DFT results

α-cristobalite SiO2(101) with 4.9 NH2 per nm², Cl atom (no bond to the surface; accepting 3 H bonds from N) of reacted HCl (split into Cl (with no bond to the surface) and H (on N)), coverage 0.61 per nm² by HSE06 ΔSCF on r2SCAN+rVV10 geometries (remark: not checked against measurements; one of several forms of this termination; the surface is metastable, as it has a lower form; other products may be lower) => chemical shift ΔEb of the chlorine 2p3/2 binding energy relative to chlorine bonded to hydrogen in HCl vapour -6.11 eV
pristine Ta(110), Cl atom (bonded to 3 Ta of the surface) of reacted ClF3 (split into Cl (on Ta) and 3 × F (on Ta)), adsorbed at an areal density of 0.81/nm² by PBEsol ΔSCF on r2SCAN+rVV10 geometries (remark: not checked against measurements; other products may be lower) => XPS chemical shift of Cl 2p3/2 vs. Cl bonded to 3 F in ClF3(g) (adsorbate-free surface work function added) -7.98 eV
clean (001)-oriented monoclinic HfO2 surface, Cl atom (bonded to Cl, and to Hf of the surface) of intact adsorbed Cl2, adsorbed at an areal density of 0.95/nm² by HSE06 ΔSCF on r2SCAN+rVV10 geometries (remark: not checked against measurements; the surface is metastable, as it has a lower form; partly dissociated, with a bond stretched by over 18%; at best metastable, as a reacted form is lower; a bond of the surface opens) => Cl 2p3/2 binding energy shift relative to Cl bonded to Cl in gas-phase Cl2 -3.70 eV
pristine Cu(100), Cl atom (in ClH2Si; bonded to Si, and to Cu of the surface) of reacted SiH2Cl2 (split into ClH2Si (on Cu) and Cl (on Cu)), adsorbed at an areal density of 0.99/nm² by RPBE ΔSCF on r2SCAN+rVV10 geometries (remark: not checked against measurements; other products may be lower) => Cl 2p3/2 BE shift (after adding the work function of the surface without adsorbates, reference: Cl attached to Si in SiH2Cl2 vapor) -2.78 eV
fluorinated wurtzite ZnO(10-10) with 11.9 F per nm², Cl atom (bonded to Si, and to Zn of the surface) of intact adsorbed SiMe3Cl, adsorbed at an areal density of 0.75/nm² by r2SCAN ΔSCF on r2SCAN+rVV10 geometries (remark: not checked against measurements; the surface is metastable, as it has a lower form; at best metastable, as a reacted form is lower; a bond of the surface opens) => ΔBE(Cl 2p3/2) relative to gas-phase (CH3)3SiCl (Cl bonded to Si) 1.38 eV, initial-state part of the Cl 2p3/2 shift (relative to Cl bonded to Si in gaseous SiMe3Cl) 2.53 eV, final-state (screening) part of the Cl 2p3/2 shift (relative to Cl bonded to Si in gaseous SiMe3Cl) -1.15 eV
hydroxylated (-111) surface of monoclinic ZrO2 with 4.5 bridging OH groups per nm², Cl atom (bonded to Zr of the surface; accepting 2 H bonds from O) of reacted SOCl2 (split into OS (on O and Zr), HCl (with H from the slab, on Zr) and Cl (on Zr)), adsorbed at an areal density of 0.75/nm² by r2SCAN ΔSCF on r2SCAN+rVV10 geometries (remark: not checked against measurements; other products may be lower) => chemical shift ΔEb of the chlorine 2p3/2 binding energy relative to chlorine bonded to sulfur in SOCl2 vapour -4.26 eV, initial-state component of the Cl 2p3/2 binding energy shift with respect to Cl bound to S in gaseous SOCl2 -3.07 eV, final-state relaxation contribution to the Cl 2p3/2 chemical shift from chlorine bonded to sulfur in the free SOCl2 molecule -1.19 eV
O-covered W(110) (0.50 ML, threefold sites, 2×1), Cl atom (bonded to 3 W of the surface) of reacted SiMe3Cl (split into C3H9Si (on O) and Cl (on W)), adsorbed at an areal density of 0.88/nm² by RPBE ΔSCF on r2SCAN+rVV10 geometries (remark: not checked against measurements; other products may be lower) => core-level Cl 2p3/2 binding-energy shift (relative to Cl bonded to Si in gaseous SiMe3Cl, after adding the adsorbate-free surface's work function) -1.13 eV